Computed values

crystal & space group & system & method & remark & maximum zone-center phonon frequency (no LO-TO splitting) [cm⁻¹] \\
\hline
LaCuO & #129 & - & DFT-r2SCAN & without LO-TO splitting & 462 \\
Hf$_2$MnRh & #123 & -0.8% [110] uniaxial strain & DFT-PBEsol & without LO-TO splitting & 240 \\
PbGeP$_2$ & #122 & lattice parameters set to CdGeP$_2$ values & rev-vdW-DF2 & without LO-TO splitting & 407 \\
CsLiMgS$_2$ & #12 & - & HISS & without LO-TO splitting & 423 \\
Li2TlGaTe4 & I-4 & - & DFT-r2SCAN & without LO-TO splitting & 329 \\
Pb6S3Se2Te & P3m1 & - & DFT-PBEsol & without LO-TO splitting & 220 \\
Sc4AgAl3 & I4/mmm & - & DFT-HSE06 & without LO-TO splitting & 319 \\
KAg$_3$HfSe$_4$ & #215 & - & r²SCAN+D3(BJ)-ATM & without LO-TO splitting & 254 \\
Ag2SbAlTe4 & I-4 & - & DFT-r2SCAN & without LO-TO splitting & 286 \\
Cs$_3$Rb$_2$CuSb$_2$ & #166 & - & DFT-PBEsol & without LO-TO splitting & 235 \\
Zr$_2$TiPtSi$_4$ & #6 & - & PET-OMat-S (machine-learned potential) & without LO-TO splitting & 416 \\
CsNaCdTe$_2$ & #119 & - & PET-OMAD-S (machine-learned potential) & without LO-TO splitting & 208 \\